Calculated properties

1. single P-for-Mo substitution 4.1 Å under the terminating Si plane of Mo3Si(110): r²SCAN+rVV10 on rescaled rev-vdW-DF2 geometries (remark: the same calculation in rev-vdW-DF2 missed its lab check on pure metals) substitution energy (P taken from gaseous PH3 minus 3/2 H2, Mo returned to solid Mo) 1.00 eV
2. Al(CH3)BrCl(a) → AlBrCl(a) + CH3(a) at the Al-terminated Al3Ta(110) surface: r²SCAN+rVV10//rev-vdW-DF2 (remark: the same calculation in rev-vdW-DF2 missed its lab check; the saddle has no imaginary mode on a rigid slab) activation barrier from the adsorbed reactant 0.80 eV, energy of the transition state relative to the gas-phase reactant -1.38 eV
3. Ta at the Cu/TaN coincidence phase boundary, (111) plane of Cu against the N-terminated (0001) plane of WC-type TaN, one solute atom per 0.66 nm², matched at 4:3 surface cells, rotated by 30°, TaN strained by -0.6% and -0.6%: PBEsol (remark: not checked against measurements; an idealized interface, with no sites tried inside the TaN; the two sides sheared, so it depends on the coverage) segregation energy from a substitutional site in bulk Cu (negative if bound) (most stable site) -2.94 eV
4. bond scission in adsorbed SiBrI yielding SiI* + Br* on the Si/Ti-terminated (131) plane of the C54 polymorph of TiSi2 (Miller indices for a < b < c): rev-vdW-DF2 (remark: this method missed its lab check; a bond is so stretched that an adsorbate may be little more than its pieces; the barrier may be far too high, as the path may not begin at the reactant's lowest pose; the saddle is mainly another motion than the bond's breaking) activation barrier from the adsorbed reactant 0.84 eV
5. the gas-phase ion-pair formation e⁻ + IrCl(PF3)2 → IrCl(PF3)⁻ + PF3⁺ + e⁻: PBE0-D3(BJ)//ωB97X-D3(BJ) (remark: not checked against measurements; includes a large, rough spin-orbit shift) thermochemical threshold energy at 0 K 10.53 eV
6. amorphous SiO2 surface with an OH density of 4.1 nm⁻², bis(ethylbenzene)molybdenum adsorbed, 1.45 nm² cell: r²SCAN+rVV10 (remark: not checked against measurements; one patch of a glass that a learned potential made; the slab has a lower form) molecular adsorption energy (negative if bound) -1.25 eV
7. amorphous Si3N4 with 4.3 NH2 and 4.3 NH per nm², reaction Ru(C6H6)(chd) → Ru(C6H6)* + chd (Ru(C6H6)(chd) = (benzene)(1,3-cyclohexadiene)ruthenium) at a full inhibitor layer of acetylacetone (enol) (bound by Hacac + NH2* → C5H7O2* + NH3; 3.4 per nm²), less one molecule per cell,, 1.16 nm² cell: HSE06-D3(BJ)//r²SCAN+rVV10 (remark: not checked against measurements; a spectator ligand has slipped on or left its metal; its edge-sharing tetrahedra may be unusually reactive; one patch of a glass that a learned potential made; the slab has a lower form) reaction energy (from the separated reactants to the separated products) 2.94 eV
8. hydroxylated m-HfO2(-111) with terminal and bridging OH coverages of 2.3 and 2.3 nm⁻², surface Hf atom (bonded to 6 O, and to O of the adsorbate; 1.8 Å below the adsorbate-free surface's top heavy atom) beside the adsorbed product of the step (O)2Hf(C5H5)(NMe2)* + H2O → (O)2Hf(C5H5)(OH)* + HNMe2 (earlier: HfCp(NMe2)3 binds at O-H and loses NMe2 as HNMe2, then the grafted group loses NMe2 as HNMe2 to another O-H), coverage 0.76 per nm²: r²SCAN ΔSCF on r²SCAN+rVV10 geometries (remark: its lab check passed, but had no case like this; its calibration, in a metal, may not carry over; the product may have lower forms; less sure for a transition metal in a compound) core-level Hf 4f7/2 binding energy (from the vacuum level of the adsorbate-free surface, calibrated to one measured line) 21.42 eV
9. gas-phase dissociative ionization e⁻ + GaH2(NEtMe) → GaH2 + NEtMe⁺ (rearranged) + 2 e⁻: r²SCAN-D4//ωB97X-D3(BJ) (remark: not checked against measurements) thermochemical threshold energy at 0 K 8.55 eV
10. formation of GaF3⁻ and neutral GaF3 by DEA to gaseous [GaF3]2: PBE0-D3(BJ)//ωB97X-D3(BJ) (remark: not checked against measurements) thermochemical threshold energy at 0 K -0.20 eV
11. InGaZnO4 (amorphous, quench rate = 3 K/ps), O atom (bonded to 2 Ga and 1 Zn at 1.80 to 1.90 Å), defect-free, quenched sample 4: r²SCAN with semicore states (remark: such values missed their lab check; a learned potential made the glass) quadrupole coupling C_Q of ¹⁷O 5.49 MHz
12. reaction Ru(tmm)(CO)3* → Ru(CH2C(CH)CH2)(CO)3* + H* on Ru(0001) precovered with 7.5 H per nm², 1.59 nm² cell, tmm: trimethylenemethane: harmonic transition-state theory on r²SCAN+rVV10//rev-vdW-DF2 (remark: the same calculation in rev-vdW-DF2 missed its lab check on clean surfaces' barriers; an adsorbed state may be short-lived; may be too fast, as any rise to the separated fragments isn't counted) log10 of the forward rate constant in s⁻¹ (200 °C) 11.3, log10 of the forward rate constant in s⁻¹ (300 °C) 11.7, log10 of the forward rate constant in s⁻¹ (400 °C) 11.9
13. H3PO4-induced Si–O scission of Si(NHSiH3)(OSiH3)(OH)-OSiH3 (SiON cluster model) in water, 3 further explicit waters, etchant at 1 mol/L, associative path: PBE0-D3(BJ)/SMD//B3LYP-D4 (remark: this method missed its lab check; in ωB97M-V/SMD it lies below a neighboring minimum, so is no barrier from that side) Gibbs energy of the second transition state relative to the separated reactants (2 H transfers, 25 °C) 49.8 kJ/mol
14. diamond cubic Si (space group Fd-3m), Ga on Si's site next to N on Si's site, charge 0, C3v symmetry, local vibrational mode: the only one, 2-fold degenerate: RPBE at r²SCAN's lattice harmonic wavenumber (64-site cell, one k-point) 566 cm-1
15. C (space group Fd-3m), vacancy of C, charge +1, spin 1/2, about C2v symmetry, nucleus: C with 4 C at 1.53 to 1.55 Å, 2.42 Å from the atom with the most spin, mean of 2 alike: DD-PBE0 on HSE06 geometries isotropic ¹³C hyperfine coupling a 25.0 MHz, axial ¹³C hyperfine coupling b (A∥ = a + 2b) 4.08 MHz, net spin on the atom (in its Voronoi cell) 0.031 electrons
16. Al2O3(0001) (α phase, clean surface), C atom (bonded to 2 H, N and C; one of 4 alike) of intact adsorbed Hf(NEtMe)4, coverage 0.73 per nm²: r²SCAN on r²SCAN+rVV10 geometries Bader charge of C (ground state) 0.28 e, Bader charge of C (with the core hole, counting its charge) -0.78 e, adsorbate's gain of Bader electrons with the core hole (which overstates the charge transfer) 0.12, range of the initial-state C 1s shifts over the like atoms (highest less lowest) 0.16 eV